First-principles data

With HISS, we obtain for the F dopant at the O site of amorphous Ga-Zn-O with cation ratio Ga:Zn = 1:5 (remark: a learned potential made the glass; not checked against measurements) a σ(ΔE_rxn) over sites for filling V_O from ½F2 (q = 0 → +1, EF = EC) of 0.24 eV and a σ(ΔE_rxn) over sites for filling V_O from ½F2 (q = +2 → +1, EF = EC) of 0.55 eV.
Calculations on an O atom (of a hydroxyl; neighbours In at 2.14 Å (which has 5 O), In at 2.16 Å (5 O), Zn at 2.26 Å (5 O); H at 0.984 Å; 0.98 Å from the defect) at interstitial H (charge +1; as a hydroxyl; nearest metals In at 2.6 Å, Zn at 2.6 Å, Ga at 2.7 Å, In at 2.8 Å and Zn at 2.8 Å) in reduced-density amorphous InGaZnO4 (ρ = 5.24 g cm⁻³) with r2SCAN with half a core hole (remark: such values missed their lab check; a learned potential made the glass) yield an O K-edge XANES onset shift (same atom, with defect minus without) of 2.57 eV and an O K-edge XAS spectral centroid relative to that of the same atom in the absence of the defect of 1.38 eV.
Calculations on the reaction CHO2* + H2O → HCOOH + OH* at a full inhibitor layer of HCOOH (bound by HCOOH + OH* → CHO2* + H2O; 4.1 per nm²) on amorphous SiO2 with 4.1 OH per nm² (1.45 nm² cell, gas at 10 Pa) with transition-state theory on ωB97M-V//r2SCAN+rVV10 (remark: r2SCAN+rVV10 missed its lab check on layers' densities and losses; one patch of a glass that a learned potential made; the loss may only thin the layer; the reference surface relaxed to a lower form; the slab has a lower form) yield a log10(net TOF / s⁻¹) at 150 °C, without competing reactions of 1.0, a log10(net TOF / s⁻¹) at 250 °C, without competing reactions of 0.8, a log10(net TOF / s⁻¹) at 350 °C, without competing reactions of 0.7 and a log10(net TOF / s⁻¹) at 450 °C, without competing reactions of 0.6.
With DFT (r2SCAN), we obtain for a V_O–F complex near the a-Al2O3/bixbyite In2O3(001) interface (1.2 Å into the a-Al2O3 from interface 1) (remark: one site in one model; a lower structure may be missing; not checked against measurements) a passivation energy E_pass relative to F2 molecules at EF = E_VBM + Eg/2 of bixbyite In2O3 (< 0 if exothermic) of -4.08 eV and a passivation reaction energy (negative if exothermic) from HF, releasing 1/2 H2 (Fermi level at mid-gap of bixbyite In2O3) of -1.27 eV.
Calculations on anatase TiO2 co-doped with 2 Al and 1 Mo on Ti sites per 16 formula units (lowest-energy configuration found, relaxed to zero stress, space group P-4m2, parent anatase axes with a ≤ b) with PBEsol on r2SCAN+rVV10 geometries (remark: not checked against measurements) yield a site-averaged aa component of the Mo Born effective charge tensor of 6.68 e, an average Born effective charge of Mo along the b axis of 6.68 e, a mean Z*cc(Mo) of 7.55 e, a site-averaged aa component of the O Born effective charge tensor of -3.04 e, an average Born effective charge of O along the b axis of -3.04 e and a mean Z*cc(O) of -2.69 e.
Calculations on the elementary step RuCl4* + AlCl2* → AlCl3* + RuCl3* on Al-terminated RuAl(100) with harmonic transition-state theory on optB88-vdW//rev-vdW-DF2 (remark: the same calculation in rev-vdW-DF2 missed its lab check on barriers; the saddle is only one stage's, and another may be higher; DFT didn't follow the whole path) yield a log10(kf/s⁻¹) at 200 °C, per site at unit coverages of 9.6, a log10(kf/s⁻¹) at 300 °C, per site at unit coverages of 10.0 and a log10(kf/s⁻¹) at 400 °C, per site at unit coverages of 10.3.
Calculations on interstitial O (O_i) in orthorhombic HfSi2 [Cmcm] with DFT (r2SCAN) yield a ΔV_rel, 216-site supercell of 13.5 Å³, a separation between the defect atom and its nearest Si neighbour of 1.64 angstrom and a net atomic charge of the O defect atom from Bader analysis of -1.59 e.
Calculations on gaseous Cu(acac)(NCMe) (name: (acetonitrile)(acetylacetonato)copper) with PBE0-D3(BJ)//ωB97X-D3(BJ) (remark: not checked against measurements; the double hybrid and the other functionals disagree) yield an ionisation energy (vertical) of 6.75 eV and an adiabatic ionization potential of 6.37 eV.
Calculations on a Cl atom (in Cl2Ga; bonded to Ga, and to Al of the surface) of reacted GaCl3 (split into Cl2Ga (on Al and Ni) and Cl (on Al and Ni)) on clean NiAl(110) (adsorbate coverage of 1.08 per nm²) with r2SCAN on r2SCAN+rVV10 geometries (remark: other products may be lower) yield an initial-state Bader charge of Cl (no core hole) of -0.71 e, a final-state partial charge on Cl from Bader analysis, including the charge of the core hole of -0.07 e and a Bader electron gain ΔN of the adsorbate in response to core ionization (overestimates the transferred charge) of 0.57.
With r2SCAN-D4//ωB97X-D3(BJ), we obtain for gaseous Al(nPr)Cl2 (name: dichloro(propyl)aluminium) an adiabatic ionization potential of 9.05 eV.
With HISS, we obtain for substitutional S on the N site (S_N) in beta-Si3N4 [P6_3/m] (3-coordinate N site, mean N–Si bond length 1.74 Å, spin-only moments 0 μB (charge -1) and 1 μB (charge -2), charge -1 in a higher-lying local minimum) (remark: it has rearranged away from the named sites; one charge is never the lowest (negative U)) a generalized coordinate change ΔQ, charge states -1/-2 of 3.76 amu^½ Å and a maximum ionic displacement between the -1 and -2 charge states of 0.50 angstrom.
With HISS, we obtain for the N dopant at the O site of amorphous In-Zn-O with cation ratio In:Zn = 1:2 (O site, originally CN = 4 with r(Zn–O) = 2.02, 2.04 Å and r(In–O) = 2.09, 2.16 Å) (remark: a learned potential made the glass; not checked against measurements, and a related check on crystals missed; one site in one model) an energy of the oxygen vacancy filling reaction with half a molecule of N2 (defect charge 0 unfilled and -1 filled, Fermi level at the conduction band minimum, negative if favoured) of 0.62 eV and an energy of the oxygen vacancy filling reaction with half a molecule of N2 (defect charge +2 unfilled and -1 filled, Fermi level at the conduction band minimum, negative if favoured) of 0.58 eV.